formula	space group	system	method	remark	spin density integrated over the atom's Voronoi cell [electrons]
4H-SiC	P63mc	vacancy of C next to a vacancy of Si, 4H polytype, charge -1, spin 1/2, on the quasi-cubic site of C and the quasi-cubic site of Si, about Cs symmetry, nucleus: Si with 4 C at 1.82 to 1.90 Å, 1.82 Å from the atom with the most spin, mean of 2 alike	PBEsol on HSE06 geometries	a mean over unlike nuclei or directions	0.010
diamond cubic Si	Fd-3m, #227	H-Sn pair (H_i–Sn_Si), charge 0, spin 1/2, about C3v symmetry, nucleus: H with 1 Si at 1.56 Å, part of the defect, 4.39 Å from the atom with the most spin	r²SCAN on HSE06 geometries	this charge is never the stable one; sensitive to the k-mesh	0.068
alpha-quartz SiO2	-	P-P pair (PSi–PSi), charge +1, spin 1/2, about C1 symmetry, nucleus: P with 4 O at 1.50 to 1.55 Å, part of the defect, 3.19 Å from the atom with the most spin	DD-PBE0 on HSE06 geometries	this charge is never the stable one	0.011
beta-Si3N4	P6_3/m, #176	vacancy-Ti pair (VN–TiSi), charge 0, spin 1/2, on the N site with 3 Si at a mean 1.73 Å, about Cs symmetry, nucleus: Si with 3 N at 1.73 to 1.77 Å, 2.66 Å from the atom with the most spin	PBEsol on HSE06 geometries	-	0.111
monoclinic HfO2	-	F-C pair (FO–CO), charge +2, spin 1/2, on the O site with 3 Hf at a mean 2.08 Å and the O site with 3 Hf at a mean 2.08 Å, about C1 symmetry, nucleus: O with 3 Hf at 2.05 to 2.13 Å, 2.77 Å from the atom with the most spin	r²SCAN on HSE06 geometries	-	0.027